DFT results

Mn substituting for Co at the coincidence interface of Si-terminated CoSi2(111) with Ru(0001), lowest-energy site, 1 solute atom per 0.86 nm², 7:13 coincidence of surface unit cells, 5.2° in-plane rotation, Ru strained by 2% and 2% by r²SCAN (remark: an idealized interface, with no sites tried inside the Ru) -> shortest Mn-Si distance from the solute 2.52 Å, shortest Mn-Ru distance from the solute 2.74 Å, Bader partial charge of the Mn impurity atom 0.44 e, Hirshfeld spin moment of the Mn solute 2.86 Bohr magnetons, Voronoi polyhedral volume of the Mn solute atom 14.1 Å^3